Simulation summary

formula	symmetry	case	method	remark	result	measured
SrCaMnTiO6	Pma2	-	r2SCAN+U	-	density 4.86 g/cm³; energy above competing phases 30 meV/atom	-
Na6MgO4	No. 186	-	r2SCAN+rVV10	-	magnetic moment 0.0 μB per atom	-
InAlO3	No. 194	-	DD-r2SCANH with spin-orbit coupling	-	calculated band gap 5.4 eV	-
Sb8S3(0001) surface	No. 166	-	r2SCAN+D4	-	surface energy 0.2 J/m²	-
BaGeTeO6	P312	-	r2SCAN+U	-	volume 15 Å³ per atom	-
rock salt rubidium iodide	No. 225	-	r²SCAN	-	electronic permittivity by r2SCAN 2.70	electronic permittivity = 2.63 (NaCl structure, square of refractive index)
Sc3MgRu4	No. 229	-	r²SCAN	-	density 7.33 g/cm³; energy above competing phases 97 meV/atom; cohesive energy 5.23 eV/atom; states at Fermi level 1.05 per eV per atom	-
CuInSeS	No. 24	-	HSE06 with spin-orbit coupling where it matters, at 300 K	-	density-of-states mass of the holes in HSE06 1.09 mₑ	-
Mn2FeCr3O8	No. 166	-	Boltzmann equation in r2SCAN+U	-	share of the lattice thermal conductivity that is tunnelling between modes at 300 K by the Boltzmann equation in r2SCAN+U 1.23 %; mean width of the phonons, as a share of their frequency, in r2SCAN+U at 300 K 0.8 %	-
BaCaMgAs2	Cmc21	-	Boltzmann equation in r2SCAN+rVV10	-	share of the lattice thermal conductivity that is tunnelling between modes at 300 K by the Boltzmann equation in r2SCAN 3.81 %; ratio of the best direction's lattice thermal conductivity to the worst's at 300 K by the Boltzmann equation in r2SCAN 1.59; lattice thermal conductivity in its worst direction at 300 K by the Boltzmann equation in r2SCAN 1.86 W/(m K); mean width of the phonons, as a share of their frequency, at 300 K by the Boltzmann equation in r2SCAN 1.48 %; mean lattice thermal conductivity in r2SCAN with dispersion forces at 300 K 2.3 W/(m K)	-
SrPd4Al8	No. 139	-	r2SCAN+rVV10	-	formation energy -0.7 eV per atom	-
TiPt8(301) surface	No. 139	-	r²SCAN	-	surface energy 1.9 J/m²	-
La3ZnO	No. 74	-	linear response in PBEsol	-	electron-phonon coupling λ 0.48	-
kesterite Cu2BeSnSe4	-	temperature: 300, grain: 20, mass of: Sn, mass: 64.0	Boltzmann equation in r2SCAN+rVV10, with Sn's mass set to 64	-	mean lattice thermal conductivity in grains of 20 nm at 300 K by the Boltzmann equation in r2SCAN, with one element's mass changed 1.46 W/(m K)	-
YAgTe2	P-421m	-	r²SCAN	-	volume 30 Å³ per atom	-
Sr2ThO4	No. 55	-	a photodiode's simulation (drift-diffusion, with HSE06's gap and AMSET on r2SCAN's bands)	for evenly absorbed light, since the calculation absorbs none	photodiode bandwidth 1.39 GHz; saturation current density 667.7 A/cm²	-